Computed values

At the r²SCAN+U, with HSE06's ε∞ level, Na2NiTiO4 (space group Pbcm, No. 57) shows a maximum zone-center phonon frequency with LO-TO splitting of 708 1/cm and a static birefringence Δn(0) of 2.57. According to r²SCAN+U, with HSE06's ε∞, Sr4CrV3O12 (space group Cmmm) has a maximum zone-center phonon frequency with LO-TO splitting of 793 1/cm and a highest principal index of refraction of 2.51. At the r²SCAN, with HSE06's ε∞ level, Na2Gd3VW4O20 (space group I-4, No. 82) shows a maximum zone-center phonon frequency with LO-TO splitting of 939 1/cm and a spectral width with ε′ < 0 between 770 and 1250 cm⁻¹ of 88 1/cm.